r2SCAN+rVV10+SOC gives CsAuF6 in R-3 a theoretical smallest direct gap of 2.818 eV.